DFT results

- bare TiN(100) versus amorphous Si3N4 with 4.3 NH2 and 4.3 NH per nm², initial uptake of (1-ethyl-1,4-cyclohexadiene)(ethylbenzene)ruthenium after the inhibitor bis(dimethylamino)dimethylsilane (100 Pa; a full layer wherever it stays), precursor at 10 Pa: transition-state theory on optB88-vdW//r2SCAN+rVV10 (no better than guessing on published processes) (remark: r2SCAN+rVV10 missed its lab check on sticking probabilities; first steps on ideal surfaces, not a film's selectivity; one patch of a glass that a learned potential made; the limits are for a further step that takes 1 s or no time; the slab has a lower form; this approach missed its lab check on selectivity; uptake on Si3N4 is rough; uptake on TiN(100) is rough) lower limit of log10 of the uptake rate on TiN(100) over that on Si3N4 at 150 °C -14.2, lower limit of log10 of the uptake rate on TiN(100) over that on Si3N4 at 250 °C -11.2, lower limit of log10 of the uptake rate on TiN(100) over that on Si3N4 at 350 °C 4.4, log10(r_TiN(100)/r_Si3N4) upper bound (150 °C) -7.6, log10(r_TiN(100)/r_Si3N4) upper bound (250 °C) -7.4, log10(r_TiN(100)/r_Si3N4) upper bound (350 °C) 6.5